Simulation summary

DFT-r2SCAN predicts that Ni1 Rh1 Ti4 (space group P4/mmm, No. 123) (biaxial ε∥ = -3%, (001) plane) (remark: doubtful: the average over energy may be far from the value at the Fermi level itself, and can even change the other way) has a density of states within about 0.2 eV of the Fermi level of 0.660 states/eV per atom.